Simulation summary

r2SCAN+rVV10 predicts that the reaction Ru(acac)2(CO)2 → Ru(acac)2(CO)* + CO (Ru(acac)2(CO)2 = bis(acetylacetonato)dicarbonylruthenium) at a full inhibitor layer of acetic acid (bound by AcOH + OH* → C2H3O2* + H2O; 0.7 per nm²) on SiOCH, modeled as methylated amorphous SiO2 with 2.8 Si-CH3 and 1.4 OH per nm² (1.45 nm² cell) (remark: one patch of a glass that a learned potential made; the slab may have a lower form) has a partial charge of the reacting O atom at the transition state from Bader analysis of -1.67 e, a partial charge of the reacting Ru atom at the transition state from Bader analysis of 1.40 e and a partial charge of the reacting C atom at the transition state from Bader analysis of 1.22 e.
r2SCAN+rVV10 predicts that the reaction HfCl4 → HfCl3* + Cl* at a full inhibitor layer of phenylphosphonic acid (bound by PhPO3H2 + OH* → PC6H5O3* + H* + H2O; 3.3 per nm²), less one molecule per cell, on amorphous HfO2 with 6.7×10¹⁴ OH/cm² (1.19 nm² cell) (remark: one patch of a glass that a learned potential made) has a partial charge of the reacting O atom at the transition state from Bader analysis of -1.30 e and a partial charge of the reacting Cl atom at the transition state from Bader analysis of -0.66 e.